Calculated properties

formula; functional; remark; migration barrier of the pair of substitutional Mg and a vacancy on Mo sites (along [1-10]) [eV]; migration barrier of the pair of substitutional Mg and a vacancy on Mo sites (along [11-1]) [eV]
Mg diffusion along the Σ3(112)[1-10] symmetric tilt GB in bcc Mo; GGA-PBEsol; the same calculation in r2SCAN missed its lab check; 1.42; 1.21